## amorphous gallium-zinc oxide (1:2 Ga:Zn), O atom (bonded to 1 Ga and 3 Zn; 3.39 Å from the defect) at an O vacancy (charge +2; the missing O was bonded to 4 Zn; nearest metals Zn at 2.2 Å, Zn at 2.6 Å, Zn at 3.0 Å, Ga at 3.1 Å and Zn at 3.2 Å)
r2SCAN meta-GGA results
remark: such values missed their lab check; a learned potential made the glass
¹⁷O quadrupole coupling constant (C_Q): -1.56 MHz
quadrupole asymmetry parameter η: 0.73

## In-Ga-Zn oxide (amorphous, 2:1:2 metal atomic ratio), O atom (bonded to 4 In at 2.14 to 2.28 Å), sample 4, generated by quenching, no defect introduced
r2SCAN with semicore states results
remark: such values missed their lab check; a learned potential made the glass
¹⁷O quadrupole coupling constant (C_Q): -1.95 MHz

## amorphous InGaZnO$_4$ generated with a cooling rate of 270 K/ps, O atom (bonded to 2 In and 1 Zn at 1.93 to 2.08 Å), sample 6, generated by quenching, no defect introduced
r2SCAN meta-GGA results
remark: such values missed their lab check; a learned potential made the glass
¹⁷O quadrupole coupling constant (C_Q): 4.90 MHz
quadrupole asymmetry parameter η: 0.40

## amorphous indium-gallium oxide (2:1 In:Ga), O atom (bonded to 4 In; 3.28 Å from the defect) at an O vacancy (charge +2; the missing O was bonded to 3 In and 1 Ga; nearest metals Ga at 2.1 Å, In at 2.4 Å, In at 2.6 Å, Ga at 3.2 Å and In at 3.3 Å)
HSE06 on r2SCAN geometries results
remark: such values missed their lab check; a learned potential made the glass
¹⁷O quadrupole coupling constant (C_Q): 3.35 MHz

## In-Ga-Zn oxide (amorphous, 1:1:4 metal atomic ratio), O atom (bonded to 1 Ga and 2 Zn; 3.66 Å from the defect) at interstitial H (charge -1; as a hydroxyl; nearest metals Ga at 2.5 Å, Zn at 2.7 Å, In at 2.8 Å, Ga at 3.4 Å and Zn at 3.6 Å)
HSE06 on r2SCAN geometries results
remark: such values missed their lab check; a learned potential made the glass; metals trap two of the electrons, and in HSE06 such forms are almost never as stable as charge +1; includes a lasting rearrangement of the glass
¹⁷O quadrupole coupling constant (C_Q): 5.49 MHz

## In-Ga-Zn oxide (amorphous, 3:1:2 metal atomic ratio), O atom (bonded to 2 In and 2 Zn at 1.97 to 2.15 Å), sample 6, generated by quenching, no defect introduced
LAK on r2SCAN geometries results
remark: such values missed their lab check; a learned potential made the glass
¹⁷O quadrupole coupling constant (C_Q): 1.27 MHz

## amorphous Ga2O3, O atom (bonded to 4 Ga; to 3 Ga without the defect; 3.77 Å from the defect) at an O vacancy holding one H (charge -1; as H on metal; the missing O was bonded to 4 Ga; nearest metals Ga at 1.2 Å, Ga at 1.5 Å, Ga at 3.2 Å, Ga at 3.4 Å and Ga at 3.4 Å)
LAK on r2SCAN geometries results
remark: such values missed their lab check; a learned potential made the glass; metals trap two of the electrons, and in HSE06 such forms are almost never as stable as charge +1
¹⁷O quadrupole coupling constant (C_Q): 2.59 MHz

## amorphous indium-zinc oxide (1:3 In:Zn), O atom (bonded to 1 In and 3 Zn; 3.46 Å from the defect) at interstitial H (charge -1; as a hydroxyl; nearest metals Zn at 2.0 Å, Zn at 2.2 Å, Zn at 2.6 Å, In at 2.6 Å and Zn at 2.7 Å)
r2SCAN meta-GGA results
remark: such values missed their lab check; a learned potential made the glass; it may ionize in a larger cell; metals trap two of the electrons, and in HSE06 such forms are almost never as stable as charge +1
¹⁷O quadrupole coupling constant (C_Q): 2.38 MHz
quadrupole asymmetry parameter η: 0.47

## In-Ga-Zn oxide (amorphous, 5:1:6 metal atomic ratio), O atom (bonded to 1 In and 3 Zn; 3.11 Å from the defect) at an O vacancy (charge 0; the missing O was bonded to 2 In and 2 Zn; nearest metals Zn at 2.1 Å, In at 2.3 Å, Zn at 2.3 Å, In at 2.5 Å and Zn at 2.9 Å)
LAK on r2SCAN geometries results
remark: such values missed their lab check; a learned potential made the glass; it may ionize in a larger cell
¹⁷O quadrupole coupling constant (C_Q): 1.81 MHz

## amorphous In-Zn oxide (In:Zn = 1:2), O atom (bonded to 2 In and 2 Zn at 2.11 to 2.19 Å), defect-free, quenched sample 2
r2SCAN with semicore states results
remark: such values missed their lab check; a learned potential made the glass
¹⁷O quadrupole coupling constant (C_Q): -3.54 MHz

## In-Ga-Zn oxide (amorphous, 10:1:1 metal atomic ratio), O atom (bonded to 3 In; to 4 In without the defect; 2.24 Å from the defect) at an O vacancy (charge +2; the missing O was bonded to 3 In; nearest metals In at 1.9 Å, In at 2.2 Å, In at 2.6 Å, In at 3.5 Å and In at 3.7 Å)
HSE06 on r2SCAN geometries results
remark: such values missed their lab check; a learned potential made the glass; the structure isn't a minimum in HSE06; includes a lasting rearrangement of the glass; the sign means little, as η is near 1
¹⁷O quadrupole coupling constant (C_Q): -4.50 MHz

## amorphous In-Ga-Zn oxide (In:Ga:Zn = 2:1:3), O atom (bonded to 3 In; to 3 In and 1 Zn without the defect; 2.41 Å from the defect) at an O vacancy holding one H (charge -1; as H on metal; the missing O was bonded to 1 In, 2 Ga and 1 Zn; nearest metals Ga at 1.3 Å, In at 1.7 Å, Zn at 2.7 Å, Ga at 3.1 Å and Zn at 3.3 Å)
HSE06 on r2SCAN geometries results
remark: such values missed their lab check; a learned potential made the glass; metals trap two of the electrons, and in HSE06 such forms are almost never as stable as charge +1; the sign means little, as η is near 1
¹⁷O quadrupole coupling constant (C_Q): 4.19 MHz

## In-Ga-Zn oxide (amorphous, 4:1:1 metal atomic ratio), O atom (bonded to 3 In and 1 Ga; 3.09 Å from the defect) at an O vacancy holding one H (charge +1; as H on metal; the missing O was bonded to 2 In, 1 Ga and 1 Zn; nearest metals Ga at 2.0 Å, Zn at 2.2 Å, In at 2.4 Å, In at 2.6 Å and In at 2.8 Å)
LAK on r2SCAN geometries results
remark: such values missed their lab check; a learned potential made the glass
¹⁷O quadrupole coupling constant (C_Q): 3.00 MHz

## In-Ga-Zn oxide (amorphous, 1:2:1 metal atomic ratio), O atom (bonded to 1 In and 2 Ga; 3.65 Å from the defect) at an O vacancy holding one H (charge -1; as H on metal; the missing O was bonded to 1 In and 2 Ga; nearest metals Ga at 1.9 Å, In at 2.5 Å, Ga at 2.7 Å, In at 3.0 Å and In at 3.6 Å)
r2SCAN meta-GGA results
remark: such values missed their lab check; a learned potential made the glass; metals trap two of the electrons, and in HSE06 such forms are almost never as stable as charge +1; includes a lasting rearrangement of the glass
¹⁷O quadrupole coupling constant (C_Q): 6.30 MHz
quadrupole asymmetry parameter η: 0.41

## amorphous In-Zn oxide (In:Zn = 1:1), O atom (bonded to 1 In and 3 Zn; 2.98 Å from the defect) at an O vacancy (charge +2; the missing O was bonded to 2 In and 1 Zn; nearest metals In at 2.1 Å, Zn at 2.2 Å, In at 2.3 Å, Zn at 2.9 Å and In at 2.9 Å)
LAK on r2SCAN geometries results
remark: such values missed their lab check; a learned potential made the glass
¹⁷O quadrupole coupling constant (C_Q): -2.15 MHz

## In-Ga-Zn oxide (amorphous, 3:2:1 metal atomic ratio), O atom (bonded to 2 In, 1 Ga and 1 Zn; 2.43 Å from the defect) at an O vacancy (charge 0; the missing O was bonded to 2 In and 2 Ga; nearest metals In at 1.9 Å, Ga at 2.2 Å, In at 2.3 Å, Ga at 2.4 Å and In at 2.9 Å)
LAK on r2SCAN geometries results
remark: such values missed their lab check; a learned potential made the glass
¹⁷O quadrupole coupling constant (C_Q): 2.98 MHz

## In-Ga-Zn oxide (amorphous, 2:1:1 metal atomic ratio), O atom (bonded to 2 In, 1 Ga and 1 Zn; 2.93 Å from the defect) at an O vacancy holding two H (charge +2; as one H on metal and a hydroxyl; the missing O was bonded to 4 In; nearest metals In at 2.0 Å, In at 2.3 Å, In at 2.4 Å, In at 2.7 Å and In at 3.6 Å)
LAK on r2SCAN geometries results
remark: such values missed their lab check; a learned potential made the glass
¹⁷O quadrupole coupling constant (C_Q): -2.37 MHz

## In-Ga-Zn oxide (amorphous, 4:2:3 metal atomic ratio), O atom (bonded to 4 Zn; 3.80 Å from the defect) at interstitial H (charge +1; as a hydroxyl; nearest metals Zn at 2.4 Å, Zn at 2.5 Å, Zn at 2.6 Å, In at 2.8 Å and In at 3.6 Å)
LAK on r2SCAN geometries results
remark: such values missed their lab check; a learned potential made the glass; includes a lasting rearrangement of the glass
¹⁷O quadrupole coupling constant (C_Q): 1.97 MHz

## In-Ga-Zn oxide (amorphous, 1:1:2 metal atomic ratio), O atom (bonded to 2 In and 2 Zn; 3.97 Å from the defect) at an O vacancy (charge 0; the missing O was bonded to 2 Ga and 1 Zn; nearest metals Ga at 1.4 Å, Ga at 1.4 Å, Zn at 2.1 Å, In at 3.1 Å and Zn at 3.2 Å)
LAK on r2SCAN geometries results
remark: such values missed their lab check; a learned potential made the glass
¹⁷O quadrupole coupling constant (C_Q): -1.79 MHz

## amorphous indium-gallium oxide (1:2 In:Ga), O atom (bonded to 1 In and 2 Ga; 2.85 Å from the defect) at an O vacancy (charge +2; the missing O was bonded to 1 In and 2 Ga; nearest metals In at 1.9 Å, Ga at 2.0 Å, Ga at 2.1 Å, In at 3.3 Å and In at 3.4 Å)
LAK on r2SCAN geometries results
remark: such values missed their lab check; a learned potential made the glass; includes a lasting rearrangement of the glass
¹⁷O quadrupole coupling constant (C_Q): 5.41 MHz

## amorphous In$_2$O$_3$ (a-In$_2$O$_3$), O atom (bonded to 4 In at 2.11 to 2.28 Å), sample 3, generated by quenching, no defect introduced
LAK on r2SCAN geometries results
remark: such values missed their lab check; a learned potential made the glass
¹⁷O quadrupole coupling constant (C_Q): 1.76 MHz